According to DFT (r2SCAN), a substitutional tantalum atom in bcc tungsten (remark: the same calculation in PBEsol missed its lab check) has an isotropic elastic dipole (positive for lattice expansion) of 3.2 eV.
According to r2SCAN-D4//ωB97X-D3(BJ), the dipolar dissociation (DD) channel e⁻ + MoF2(NH2) → F⁻ + [MoF(NH2)]⁺ + e⁻ (gas phase) (remark: not checked against measurements) has a thermochemical threshold E_th(0 K) of 9.88 eV.
According to transition-state theory on rev-vdW-DF2//r2SCAN+rVV10, the reaction N-H* + MoO2Cl2 → N-MoO2Cl* + HCl on AlN(0001), with NH2 on three in four of the top Al atoms and NH3 on the rest (1.00 nm² cell, gas at 10 Pa) (remark: this method missed its lab check on sticking probabilities; a higher saddle may lie on the way; a lower path may exist; includes a surface proton's move; other bonds change too; the adsorbed by-product has given its proton to another atom; the polar slab has an unscreened field; the saddle may be that of another motion) has a log10 of the site-normalised net rate (s⁻¹) at 150 °C, parallel reactions not considered of -3.1, a log10 of the site-normalised net rate (s⁻¹) at 250 °C, parallel reactions not considered of -2.9, a log10 of the site-normalised net rate (s⁻¹) at 350 °C, parallel reactions not considered of -2.7 and a log10 of the site-normalised net rate (s⁻¹) at 450 °C, parallel reactions not considered of -2.6.
According to LAK on r2SCAN geometries, an O atom (bonded to 2 In and 1 Ga at 1.84 to 2.20 Å) in low-density a-InGaZnO4 model with ρ = 4.75 g·cm⁻³ (quenched sample no. 7, free of defects) (remark: such values missed their lab check; a learned potential made the glass) has a ¹⁷O quadrupole coupling constant (C_Q) of 4.51 MHz.
At the PW6B95-D3(BJ)//ωB97X-D3(BJ) level, the gas-phase reaction Mo(cyclo[CH2CHCHCHCHCHCH])(CO)2 + C6H5OH → MoH(cyclo[CH2CHCHCHCHCHCH])(OC6H5)(CO)2 (second reactant: a molecular model of a phenolic hydroxyl; surface modeled: an oxidised carbon mask, or a resist) (remark: not checked against measurements) shows a singlet TS enthalpy relative to isolated reactants (T = 298 K) of 5.0 kJ/mol.
At the HSE06 on r2SCAN+rVV10 geometries level, Ti-doped monoclinic ZrO2 (P21/c) with 6.25% of cation sites substituted (coherent with the (001) plane of the polar phase at +1% biaxial strain, in its own most stable orientation, one SQS supercell (Zr30Ti2O64)) (remark: not checked against measurements) shows an energy of the highest filled state with respect to the polar Pca2_1 film's, with the anions as the alignment reference of -0.06 eV and a conduction band edge relative to that of the polar Pca21 film, with levels aligned at the anions of -0.06 eV.
According to r2SCAN+rVV10, Ge on N's site in free-standing monolayer h-BN has a stable charge state at midgap Fermi level of 0.00 e.
At the r2SCAN+rVV10 level, an O atom (in CH3O3S; bonded to S, and to Al of the surface) of reacted MeSO3H (split into CH3O3S (on Al) and H (on O)) on amorphous Al2O3 with 7.2 OH per nm² (coverage 0.90 per nm²) (remark: one small patch, and a learned potential made the glass; the surface is metastable, as it has a lower form; other products may be lower) shows an oxygen–sulfur bond length of 1.49 Å, a r(O_ads–Al_surf) of 1.89 Å and a height above the topmost non-hydrogen atom of the adsorbate-free surface of 0.0 Å.
According to PBE0-D3(BJ)//ωB97X-D3(BJ), gaseous AsI (name: arsenic monoiodide) (remark: not checked against measurements) has a vertical IE of 8.50 eV, an adiabatic IP of 8.46 eV and an electron affinity (adiabatic) of 1.45 eV.
According to r2SCAN + defect scattering theory, Os on Si's site in OsSi (space group Pm-3m) (remark: not checked against measurements; spin-orbit coupling would change it) has a dρ_0/dc (c → 0) of 30.9 μΩ cm per at.%.
According to DFT (r2SCAN), He bound to a monovacancy in molybdenum (space group Im-3m) (nearest neighbors of He: 14 Mo) (remark: not checked against measurements) has a ZPE-uncorrected E_bind(He_i–vacancy) with attraction taken as positive of 3.67 eV and an E_b of interstitial He to the vacancy (with ZPE, E_b > 0 for attraction) of 3.69 eV.
At the HSE06//r2SCAN+rVV10 level, the removal of one surface atom as SCl2(g) on monolayer MoS2, after replacing 5.7 S per nm² by Cl (1.40 nm² cell) (remark: not checked against measurements; a rebuilt layer, which a real surface needn't reach; an upper bound) shows a removal energy at the easiest site found, with any ligands taken from the surface of 7.41 eV.
At the transition-state theory on PBE0-D3(BJ) level, the gas-phase reaction Ge(hmds)2 + HF → GeF(hmds) + SiMe3(NHSiMe3) (hmds: bis(trimethylsilyl)amido) (remark: not checked against measurements; the reactants first form a complex; the barrier from the reactants' complex may be much higher) shows a log10 of the reaction frequency per molecule (s⁻¹) in 100 Pa of co-reactant at 200 °C of 4.0, a log10 of the reaction frequency per molecule (s⁻¹) in 100 Pa of co-reactant at 300 °C of 3.7 and a log10 of the reaction frequency per molecule (s⁻¹) in 100 Pa of co-reactant at 400 °C of 3.5.
At the PBE0-D3(BJ)/SMD//B3LYP-D4 level, the aqueous cleavage of the Ge-Ge bond of GeH2(GeH3)-GeH3 (a cluster model of germanium) by HF with H3O⁺ (3 extra explicit H2O, [preassociated etchant] = 1 M, direct route, no adduct) (remark: this method missed its lab check; ωB97M-V's barriers for Ge and SiGe are far above those from measured etch rates) shows a Gibbs free energy barrier at 25 °C (largest rise from the reactants or any preceding minimum) of 178.5 kJ/mol and a per-bond log10 TST rate (rate in s⁻¹) for 1 M preassociated etchant at T = 25 °C of -18.5.
At the r2SCAN+rVV10 level, SiH3(NMe2) adsorbed on TiN(111), with a full layer of O in the places of the next N (molecular adsorption, coverage 1.08 nm⁻²) (remark: an idealized termination; a bond of the surface opens) shows an E_def,surf of 1.35 eV, a distortion energy of the adsorbate, E_dist,ads of 0.21 eV, an adsorbate-surface interaction energy E_int at the adsorbed geometry of -2.53 eV and a change in nonlocal dispersion energy on adsorption of -0.34 eV.
At the r2SCAN-D4//ωB97X-D3(BJ) level, the gas-phase ion-pair formation e⁻ + MoCl3(NEtMe) → MoCl2(NEtMe)⁺ (rearranged) + Cl⁻ + e⁻ (remark: not checked against measurements) shows a thermochemical threshold E_th(0 K) of 7.42 eV.
At the harmonic transition-state theory on RPBE//rev-vdW-DF2 level, scission of SiH3CH2CHCH2* into SiH2CH2CHCH2* and H* on the (011) face of IrSi terminated by Si (axes b < a < c) (remark: a pose with a barely broken bond is lower; it probably has a faster way to split) shows a log10 k_f(200 °C) in s⁻¹ of 6.8, a log10 k_f(300 °C) in s⁻¹ of 7.7 and a log10 k_f(400 °C) in s⁻¹ of 8.2.
At the ωB97M-V//r2SCAN+rVV10 level, the reaction Ru(chd)(CO)2* + H2 → Ru(chd)(CO)(H2)* + CO on methylated amorphous SiO2 (a model of SiOCH), with 2.8 Si-CH3 and 1.4 OH per nm², carrying the product of Ru(chd)(CO)3 → Ru(chd)(CO)2* + CO (1.45 nm² periodic slab model) (remark: not checked against measurements; one patch of a glass that a learned potential made; the slab may have a lower form) shows a reaction energy from the separated reactants to the adsorbed products of 0.92 eV, a net reaction energy with reactants and products at infinite separation of 1.01 eV and an energy required to desorb the gaseous product of 0.10 eV.
According to DFT (r2SCAN), an O atom (bonded to 2 In and 1 Ga at 1.85 to 2.08 Å) in a-In–Ga–Zn–O with cation ratio In:Ga:Zn = 3:1:2 (quenched sample no. 5, free of defects) (remark: such values missed their lab check; a learned potential made the glass) has a ¹⁷O quadrupole coupling constant (C_Q) of 4.82 MHz and an EFG asymmetry parameter η of 0.50.
According to DFT (r2SCAN), a vacancy–hydrogen defect pair (V_{O}–H_{i}) in monoclinic hafnia (space group P21/c) (most stable configuration of each charge state) (remark: not checked against measurements) has a relaxation volume ΔV_rel of the -2 charge state, Fermi energy at the valence band edge of 3.9 Å³ and a relaxation volume of the defect with charge -2, electron chemical potential at the CBM of 2.2 Å³.
At the r2SCAN ΔSCF on r2SCAN+rVV10 geometries level, a surface Ni atom (bonded to 4 Si, and to 2 C of the adsorbate; 0.3 Å above the adsorbate-free surface's top heavy atom) beside intact adsorbed thiophene on clean (010) face of orthorhombic NiSi (Pnma, shortest axis b) (adsorbed at a surface density of 0.89 × 10¹⁴ per cm²) (remark: its lab check passed, but had no case like this; the thin slab distorts; the surface is metastable, as it has a lower form; its calibration, in a metal, may not carry over) shows a Ni 2p3/2 binding energy (referenced to the Fermi level, calibrated to one measured line) of 853.23 eV.
At the r2SCAN on r2SCAN+rVV10 geometries level, a surface Rh atom (bonded to 9 Rh, and to Cl of the adsorbate; level with the adsorbate-free surface's top heavy atom; one of 3 alike) beside the adsorbed product of the step AlCl3 → AlCl2* + Cl* on bare (111)-oriented rhodium surface (adsorbed at a surface density of 1.01 × 10¹⁴ per cm²) (remark: the product may have lower forms) shows a Bader effective charge of rhodium in the ground state of 0.07 e, a Bader charge of Rh with the core hole (hole charge included) of -0.05 e and a difference between the highest and lowest initial-state Rh 3d5/2 shifts of like atoms of 0.06 eV.
At the ωB97M-V//ωB97X-D3(BJ) level, the formation of MnO⁺ by gas-phase elimination of atomic Cl from the rearranged molecular ion MnOCl⁺ (remark: not checked against measurements; a ground state's spin is unsure; spin-contaminated) shows a fragmentation energy at 0 K of 2.47 eV.
At the r2SCAN-D4//ωB97X-D3(BJ) level, gaseous Cr(CO)4 (name: tetracarbonylchromium) shows a vertical IE of 8.29 eV.